PET-OMat-S (machine-learned potential) gives a neutral Te vacancy in SnGeSTe in R3m (28-atom cell, from the pure elements) (remark: doubtful: it includes the strain energy of another functional's geometry) a defect formation enthalpy ΔHf of 1.68 eV.
rVV10 gives a (001) film of PdAs2 (about 9 Å thick, with Bi for the outermost As) a work function of 4.52 eV.
PBE0 gives BiSb3SeTe5 in Cm, no. 8 a calculated band-gap energy of 0.74 eV.
r2SCAN+rVV10 predicts that a neutral Nb vacancy (site 1 of 2) in Nb2WMoSe8 in Pmm2 (24-atom cell) has an electronic density of states near the Fermi level (within about 0.4 eV) of 0.398 states/eV per atom.